Simulation summary

We ran PBEsol on K5Sr2Bi3 (I4/mmm) and found that its bulk modulus B_0 is 15 GPa.
We ran PBE on K2Pb2Si2O7 (P-3) and found that its bulk modulus B_0 is 40 GPa.
When Zn3CdTe2Se2 (Cmm2) is calculated with PET-OMAD-S (machine-learned potential), the bulk modulus B_0 is 52 GPa.
We ran PET-OMat-S (machine-learned potential) on TiWAl (Fmm2) and found that its bulk modulus B_0 is 156 GPa.
When TaNbN2 (P-6) is calculated with PET-OMat-S (machine-learned potential), the bulk modulus B_0 is 294 GPa.
When Mg2Cd2SSeTe2 (Pmm2) is calculated with PET-MAD-S 1.6+D3(BJ) (machine-learned potential), the bulk modulus B_0 is 45 GPa.
When Ru2Ni3PtAl6 (Cm) is calculated with PET-OMat-S (machine-learned potential), the bulk modulus B_0 is 174 GPa.
When CsZnBr3 (P63/mmc) is calculated with PET-OMat-S (machine-learned potential), the bulk modulus B_0 is 11 GPa.
We ran MACE-MPA-0 (machine-learned potential) on CsRbKScH6 (F-43m) and found that its bulk modulus B_0 is 18 GPa.
When NaLiH4O2Cl2 (Cmcm) is calculated with SevenNet-0 (machine-learned potential), the bulk modulus B_0 is 20 GPa.
We ran PET-OMAD-S (machine-learned potential) on Ag5CuSn6 (R-3) and found that its bulk modulus B_0 is 70 GPa.
We ran PET-OMat-S (machine-learned potential) on Zr4Nb2C3N3 (Pm) and found that its bulk modulus B_0 is 245 GPa.
When TaSnSi8C10 (Pm) is calculated with MACE-MPA-0 (machine-learned potential), the bulk modulus B_0 is 189 GPa.
We ran PET-OMat-S (machine-learned potential) on HfSiC2 (P3m1) (remark: doubtful: the cell is unstable against strain in DFT) and found that its bulk modulus B_0 is 162 GPa.
When RuCoNi (P21/m) is calculated with MACE-MPA-0 (machine-learned potential), the bulk modulus B_0 is 214 GPa.
When RuNiSi2 (P21) is calculated with PBE, the bulk modulus B_0 is 210 GPa.
When MgZrO3 (R-3) is calculated with MACE-MPA-0 (machine-learned potential), the bulk modulus B_0 is 139 GPa.
When In2GaP2Sb (P3m1) is calculated with PET-MAD-S 1.6 (machine-learned potential), the bulk modulus B_0 is 56 GPa.
We ran MACE-MPA-0 (machine-learned potential) on SrCa2Hg3 (P-3m1) and found that its bulk modulus B_0 is 29 GPa.
When InGa5As2PSb3 (Cm) is calculated with SevenNet-l3i5 (machine-learned potential), the bulk modulus B_0 is 45 GPa.
We ran MEAM (force field) on B2 NiAl (Pm-3m) and found that its bulk modulus B_0 is 159 GPa. Measurements on it find a bulk modulus of 166 GPa.
We ran MACE-MPA-0 (machine-learned potential) on InGa5As6 (Pm) and found that its bulk modulus B_0 is 59 GPa.
We ran PET-OMat-S (machine-learned potential) on FePtNi2 (Pmmm) and found that its bulk modulus B_0 is 188 GPa.
We ran PBEsol on Ba3Sr (Fm-3m) and found that its bulk modulus B_0 is 10 GPa.